HgMg2SeTe2 (space group I-4m2) was studied in PET-OMAD-S (machine-learned potential), where its volume equals 31.2 Å³ per atom. rhombohedral cadmium titanate (under biaxial strain of -2% in the (0001) plane) was studied in MACE-MPA-0 (machine-learned potential), where its energy relative to the unstrained cell equals 9.618 meV/atom and its mean in-plane stress, positive in tension equals -6.376 GPa. BH8NaO7 (space group P-1) was studied in PBE+D3(BJ), where its longest distance from H to its first shell of neighbours equals 1.003 Å. Within PBE, KMoS2 (space group P-1) (under uniaxial strain of +2% in the [100] direction, other dimensions fixed) is found to have an energy relative to the unstrained cell of 3.533 meV/atom and a uniaxial stress, positive in tension of 2.776 GPa. AlLaLi2 (space group Fm-3m) was studied in MACE-MPA-0 (machine-learned potential), where its lowest optical phonon at the zone centre (negative if imaginary) equals 156.6 cm⁻¹. ORbTeY (space group Pmm2) was studied in PET-OMat-S+D3(BJ) (machine-learned potential), where its lowest optical phonon at the zone centre (negative if imaginary) equals 55.97 cm⁻¹. Within SevenNet-l3i5 (machine-learned potential), GaAlNP (space group Pmc21) is found to have a volume of 15.2 Å³ per atom. Bi2Sb4Se2Te7 (space group C2/m) (+1.6% uniaxial deformation along [010]) was studied in PBE+D3(BJ), where its computed band gap equals 0.00 eV.